Computed values

CoCu2Al (C2/m), (010) surface, 5.4 Å film; hybrid DFT (HSE06) (remark: doubtful: it includes the strain energy of another functional's geometry); γ_surf 1.56 J/m²
IrBa3C3N3(0001) surface (P6_3/m), thickness t = 11.4 Å; N12-SX (remark: doubtful: it includes the strain energy of another functional's geometry); γ_surf 0.54 J/m²
ThNF (thorium nitride fluoride) (R-3m), (10-10) surface, thickness t = 3.4 Å; DFT (r2SCAN); γ_surf 1.34 J/m²
VLuO3 perovskite(001) surface, thickness t = 5.1 Å; hybrid DFT (HSE06) (remark: doubtful: it includes the strain energy of another functional's geometry); γ_surf 1.51 J/m²
Pd2Si (palladium silicide) (Fm-3m), (311) surface, thickness t = 11.9 Å; PET-OMat-S (machine-learned potential); γ_surf 1.40 J/m²
Zr2Ge(100) surface (I4/mmm), thickness t = 7.8 Å; DFT-PBEsol; γ_surf 2.01 J/m²
Cu2NiBa(11-20) surface (R-3m), thickness t = 8.3 Å; r2SCAN+rVV10; γ_surf 1.13 J/m²
Al4PAs2Sb(100) surface (I-42m), thickness t = 11.5 Å; hybrid DFT (HSE06); γ_surf 1.15 J/m²
γ-zirconium monohydride(101) surface, thickness t = 10.8 Å; DFT (LDA); γ_surf 1.82 J/m²
Y3Cu4Zn2 (C2/m), (010) surface, 8.5 Å film; DFT (r2SCAN); γ_surf 1.35 J/m²
Pt2CoGe4(010) surface (C2/m), thickness t = 8.3 Å; hybrid DFT (HSE06) (remark: doubtful: it includes the strain energy of another functional's geometry); γ_surf 1.37 J/m²
Au2ZrMg3(110) surface (Pmc2_1), thickness t = 8.1 Å; DFT (r2SCAN) (remark: doubtful: it includes the strain energy of another functional's geometry); γ_surf 1.26 J/m²
Ag5Au6Ge(010) surface (C2/m), thickness t = 8.6 Å; MACE-MPA-0 (machine-learned potential); γ_surf 0.81 J/m²
Ga2PdRhLa(100) surface (P4/nmm), thickness t = 4.3 Å; DFT (r2SCAN); γ_surf 1.18 J/m²
MoWTa2(110) surface (P4mm), thickness t = 9.0 Å; DFT (LDA) (remark: doubtful: it includes the strain energy of another functional's geometry); γ_surf 3.15 J/m²
Cs2GeF2Cl4(100) surface (I4/mmm), thickness t = 14.0 Å; DFT-PBEsol; γ_surf 0.10 J/m²